First-principles data

Task: estimate the r2SCAN with HSE06 band edges result for interstitial Mg in inverse spinel Mg2SnO4 (space group Imma) (remark: further charges may be stable).
Answer: unpaired electron count at charge +2 0.00 and unpaired electron count at charge +1 1

Q: What does r2SCAN with HSE06 band edges give for Hᵢ in tetragonal SrS₂ (space group No. 140) (in the growth regime where the defect forms most readily)?
A: The E_f(q = +1, EF = E_VBM) is 1.32 eV, the E_f(q = 0, EF = E_VBM) is 1.64 eV and the E_f(q = -1, EF = E_VBM) is 2.27 eV.

Q: What does r2SCAN give for the (001) surface plane of sigma-AlNb₂ (terminated by 4 Nb over Nb₆Al₅ and, on the other side, terminated by Nb₆Al₅ over 4 Nb)?
A: The mean surface energy γ is 2.35 J/m² and the average tensile surface stress (τ11 + τ22)/2 is 2.4 N/m.

Task: estimate the r2SCAN result for the Nb_Ti–V_Ti center in anatase TiO₂ (space group No. 141) (remark: the host may rearrange around Nb_Ti–v_Ti(+1); the host may rearrange around Nb_Ti–v_Ti(0)).
Answer: metastable transition level ε(+/0) measured from the VBM 1.36 eV

Task: estimate the r2SCAN+rVV10 with HSE06 band edges result for Mg_Tm in orthorhombic ZnTmCsTe₃ (space group No. 63) (remark: further charges may be stable).
Answer: non-4f unpaired-electron count for net charge 0 1 and non-4f unpaired-electron count for net charge -1 0.00

Q: What does HSE06 give for Hᵢ in high-temperature monoclinic BiPO₄?
A: The transition level ε(+/−) measured from the VBM is 3.93 eV and the transition level ε(+/−) measured down from the CBM is 1.35 eV.

Q: What does r2SCAN+rVV10 with HSE06 band edges give for V_Ga in triclinic GaSe₂ (space group No. 1) (Wyckoff position 1a at (0, 0, 0), chemical potentials most favourable to the defect) (remark: further charges may be stable)?
A: The formation energy with the Fermi level at midgap is 0.30 eV.

Q: What does HSE06 give for the Ge_Si–Te_Si center in diamond cubic Si (space group No. 227) (remark: shallow levels aren't counted)?
A: The highest stable charge state is 2 e and the lowest stable net charge is 0 e.

Task: estimate the r2SCAN result for V_Li[0] in orthorhombic ZnLi₂Br₄ (space group No. 62) (4c position, (x, y, z) = (0.23, 0.25, 0.5), lithium-rich environment).
Answer: formation energy before relaxation 4.65 eV

Task: estimate the r2SCAN result for the (21̄1̄3) surface plane of rhombohedral PbLi₈O₆ (space group No. 148) (terminated by Li over Li, Li and 2 O).
Answer: E_surf 0.8 J/m²

Q: What does r2SCAN with HSE06 band edges give for Sc vacancy in ScNbO4 (space group Pnc2)?
A: The unpaired electron count at charge +2 is 1, the unpaired electron count at charge 0 is 1, the unpaired electron count at charge -1 is 0.00 and the unpaired electron count at charge -3 is 0.00.

Task: estimate the HSE06 result for the Al_Hf–V_O center in orthorhombic HfO₂ (space group No. 29) (remark: the host may rearrange around Al_Hf(+1)).
Answer: pairing energy (Fermi level at the host's own trapped hole's level, positive means attraction) 0.69 eV